DFT results

α-cristobalite SiO2(101) with 4.9 single silanols per nm², gain peak (mostly the symmetric C-H stretch of CH2 bonded to C and O) in the infrared difference spectrum (after less before, reacting groups only, field normal to the surface, 20 cm-1 line width) of the step O-H* + SiMe3(OEt) → O-SiMe2(OEt)* + CH4, 1.6 nm² cell | r2SCAN+rVV10 (remark: not checked against measurements; the product may have lower forms) | infrared intensity per cell of a single line as high as the gain peak 31 km/mol
Si(110) with adsorbed H covering the rest of the surface, gain peak (mostly the Si-H stretch of SiH bonded to three Si) in the infrared difference spectrum (after less before, reacting groups only, field normal to the surface, 20 cm-1 line width) of the step Ge2H6(g) → GeH3* + GeH3* (at two bonded surface atoms (bare Si and bare Ge)), A_cell = 1.3 nm² | r2SCAN+rVV10 (remark: not checked against measurements; the product may have lower forms) | infrared intensity per cell of a single line as high as the gain peak 6.3 km/mol
β-Si3N4(0001) with 6.0 NH2 and 6.0 NH per nm², gain peak (mostly the scissor of NH2 bonded to Si) in the infrared difference spectrum (after less before, reacting groups only, field normal to the surface, 20 cm-1 line width) of the step N-HfCl(NH2)2* + NH3 → N-Hf(NH2)3* + HCl (earlier: HfCl4 binds at N-H and loses Cl as HCl, then NH3 replaces the grafted group's Cl with NH2, releasing HCl (twice)), 1.5 nm² cell | r2SCAN+rVV10 (remark: not checked against measurements; the product may have lower forms) | infrared intensity per cell of a single line as high as the gain peak 84 km/mol